Computed values

[rev-vdW-DF2] P-for-S substitution in a freestanding 2H-phase MoS2 monolayer (remark: such values missed their lab check): trap level Et − Ev (0/+) = -0.35 eV, trap depth Ec − Et (0/+) = 2.08 eV, vacuum-referenced (+1/0) charge transition level = -6.51 eV, trap level Et − Ev (−/0) = 0.53 eV, trap depth Ec − Et (−/0) = 1.19 eV, vacuum-referenced (0/-1) charge transition level = -5.63 eV
[HSE06 on r2SCAN geometries] non-crystalline In-Zn oxide of metal composition In:Zn = 1:1, Zn atom (bonded to 4 O at 1.95 to 2.12 Å), defect-free quenched configuration #1 (remark: such values missed their lab check; a learned potential made the glass; the sign means little, as η is near 1): ⁶⁷Zn quadrupole coupling constant (C_Q) = -19.9 MHz
[r2SCAN+rVV10] fluorinated anatase TiO2(001), with 4.7 terminal F per nm², etch step *TiF + *O + HF(g) + H2O(g) → *TiF-F + *O-H + H2O(g) (HF splitting its H-F bond over TiF and O, with H2O as the proton's relay), 1.28 nm² cell (remark: not checked against measurements; a barrierless path may exist; a higher saddle may lie on the way; the saddle covers only a later part of the step): forward activation energy, relative to the initial state (IS) = 0.03 eV, energy of the transition state relative to the isolated reactants = -1.44 eV, effective barrier including desorption, defined as the largest rise from any state to a later state = 0.76 eV
[rev-vdW-DF2] CH3NHCH2* → CH3NHCH* + H* on Ru(10-11): TS C···H distance (bond cleavage) = 1.57 Å, rigid-slab imaginary frequency at the first-order saddle point, given as a positive number = 913 cm^-1, net adsorbate charge at the transition state from Bader analysis = -0.26 e, E_ZPE(TS) − E_ZPE(IS) = -0.13 eV
[optB88-vdW//rev-vdW-DF2] RhCl(PF3)/RhSi(011) (MnP-type, Si-terminated, axes b < a < c) (remark: the same calculation in rev-vdW-DF2 missed its lab check): energy of formation from Rh(s), HCl(g), HF(g), PH3(g) and H2(g) = -4.02 eV
[r2SCAN+rVV10] wurtzite AlN with 12.5% Mg on the cation sublattice compensated by V_N on 4.17% of N sites, stress-free, Al42Mg6N46 SQS supercell, one configuration: cell volume per cation = 21.45 Å3, lattice parameter ratio c/a = 1.589, average internal parameter u = 0.3873
[r2SCAN+rVV10] alpha-GeSe (Pnma, #62), interstitial magnesium (remark: this charge state isn't settled): Bader charge on Mg for defect charge state q = +2 = 1.65 e
[PBE0-D3(BJ)//ωB97X-D3(BJ)] CoO(OH)2 → Co(OH)2 + O (gas phase) (remark: not checked against measurements): D_0 = 2.28 eV